Computed values

crystal	space group	theory	result
orthorhombic Ga2NiSc	Cmcm	PBE	total magnetic moment per atom 0.00 μB per atom
orthorhombic ZnMgNBr	Pnma	HSE06	calculated VBM–CBM gap 3.85 eV
hexagonal Mo3CsTe3	P6_3/m	r2SCAN+rVV10	total magnetic moment per atom 0.00 μB per atom
trigonal MgAs2O6	P-31m	PBE	calculated VBM–CBM gap 2.89 eV